Formula, Symmetry, Case, Theory, Average magnitude of the local Ni spin moment (atomic spheres) [μ_B]
Ni0.25Mg0.75MoO4, P2/c, randomly mixed alloy, r2SCAN+U, 1.70